According to r2SCAN, orthorhombic BaAlH$_5$ (#33) has a gap slope with pressure of -22.2 meV/GPa, a calculated gap slope with log volume of 0.88 eV, a calculated least direct gap slope with log volume of -0.18 eV and a hydrostatic bulk modulus of 39.6 GPa.
At the r²SCAN+rVV10 level, trigonal La$_2$GeI$_2$ (#164) shows a gap slope with pressure of -73.8 meV/GPa, a calculated gap slope with log volume of 1.67 eV, a calculated least direct gap slope with log volume of 1.49 eV and a hydrostatic bulk modulus of 22.7 GPa.